DFT results

r2SCAN meta-GGA gives IrLi$_{2}$Zn(1 1 1) surface (space group F$\bar{4}$3m, #216) a surface energy of 0.96 J/m².
r²SCAN+rVV10 predicts that ReRhZr$_{2}$(2 1 1) surface (space group Fm$\bar{3}$m, #225) has a surface energy of 2.81 J/m².
DFT (PBE) predicts that AuCa(1 1 2) surface (space group I4$_{1}$/amd, #141) has a surface energy of 0.55 J/m².
r2SCAN meta-GGA predicts that AcPPd(10$\bar{1}$1) surface (space group P$\bar{6}$m2, #187) has a surface energy of 0.99 J/m².
r2SCAN meta-GGA predicts that the (001) surface of Na2Ca2Ta3O10 (space group I4/mmm) has a surface energy of 0.50 J/m².
r²SCAN+rVV10 predicts that rutile germania(2 1 0) surface (space group P4$_{2}$/mnm, #136) has a surface energy of 1.70 J/m².
r2SCAN meta-GGA gives N$_{2}$TeTh$_{2}$(1 0 3) surface (space group I4/mmm, #139) a surface energy of 0.88 J/m².
r2SCAN meta-GGA gives Al$_{2}$As$_{2}$BaRh$_{4}$(0 0 1) surface (space group I4/mmm, #139) (another cut) a surface energy of 0.80 J/m².
r²SCAN+rVV10 predicts that the (100) surface of AlTaO4 (space group I41md) has a surface energy of 1.29 J/m².
r²SCAN+rVV10 gives the (105) surface of CdI (space group I4/mmm) (remark: perhaps lowered by a distortion) a surface energy of 0.16 J/m².
r²SCAN+rVV10 predicts that the (0 0 1) face of lanthanum oxytelluride (La$_{2}$O$_{2}$Te) (space group I4/mmm, #139) (remark: may be polar) has a surface energy of 1.78 J/m².
r²SCAN+rVV10 predicts that the (100) surface of YbScAu2 (space group Fm-3m) has a surface energy of 1.48 J/m².
r²SCAN+rVV10 predicts that monoclinic sodium carbonate(0 0 1) surface has a surface energy of 0.50 J/m².
r2SCAN meta-GGA predicts that the (010) surface of Sr2Ru2Al (space group Cmce) has a surface energy of 0.70 J/m².
r²SCAN+rVV10 gives AcBaTl$_{2}$(2 1 1) surface (space group Fm$\bar{3}$m, #225) a surface energy of 0.70 J/m².
r²SCAN+rVV10 predicts that the (001) surface of MgMo4B4 (space group Pmmn) has a surface energy of 0.83 J/m².
DFT (PBE) predicts that B$_{2}$Ru$_{3}$Th(11$\bar{2}$1) surface (space group P6/mmm, #191) has a surface energy of 1.97 J/m².
r²SCAN+rVV10 predicts that HgZr(1 0 0) surface (space group P4/mmm, #123) has a surface energy of 1.83 J/m².
r²SCAN+rVV10 gives Cd$_{2}$Cs$_{2}$O$_{3}$(0 1 1) surface (space group P2$_{1}$/m, #11) a surface energy of 0.49 J/m².
r²SCAN+rVV10 predicts that B$_{2}$C$_{2}$La(0 0 1) surface (space group P4/mbm, #127) (another cut) has a surface energy of 2.01 J/m².
DFT (PBE) gives BIrLi(1 0 1) surface (space group Fddd, #70) a surface energy of 1.69 J/m².
r2SCAN meta-GGA predicts that the (001) surface of Zr2Ni (space group I4/mmm) (no spin) has a surface energy of 2.05 J/m².
r²SCAN+rVV10 predicts that GaLaMg(20$\bar{2}$1) surface (space group P$\bar{6}$2m, #189) has a surface energy of 1.18 J/m².
r2SCAN meta-GGA predicts that CF$_{2}$Sc$_{2}$(0001) surface (space group P$\bar{3}$m1, #164) has a surface energy of 0.09 J/m².
r²SCAN+rVV10 predicts that the (0001) surface of BaGaSn (space group P63/mmc) has a surface energy of 0.89 J/m².
r²SCAN+D4 predicts that the (001) surface of CuKrAt (space group P4/nmm) has a surface energy of 0.06 J/m².
DFT (PBE) predicts that the (0001) face of cesium platinide (Cs$_{2}$Pt) (space group P6$_{3}$/mmc, #194) (another cut) (remark: may be polar) has a surface energy of 0.24 J/m².
vdW-DF-cx gives the (001) surface of YTeCl (space group Pmmn) a surface energy of 0.11 J/m².
DFT (PBE) gives BeSiSr(0001) surface (space group P6$_{3}$/mmc, #194) a surface energy of 1.07 J/m².
r²SCAN+rVV10 gives HInSiSr(10$\bar{1}$1) surface (space group P$\bar{3}$m1, #164) a surface energy of 0.96 J/m².
r2SCAN meta-GGA predicts that Pt$_{2}$SnZr(1 1 0) surface (space group Fm$\bar{3}$m, #225) (remark: perhaps lowered by a distortion) has a surface energy of 1.12 J/m².
DFT (PBE) predicts that IrLa$_{2}$(1 0 0) surface (space group I4/mcm, #140) has a surface energy of 0.51 J/m².